First-principles data

formula; symmetry; system; method; remark; result
Ta2W2Nb; I4mm; -; DFT (r2SCAN); without LO-TO splitting; top zone-centre optical mode 225 1/cm
SrSnF6; R-3m; -; hybrid DFT (HSE06); -; calculated electronic band gap 7.26 eV
Mo2SiGe3; Cm; -; BEEF-vdW; -; volume per atom 15.0 Å³/atom
PtN2O2; R-3m; external pressure of 2 GPa; CAM-B3LYP+SOC; -; calculated direct band gap 7.400 eV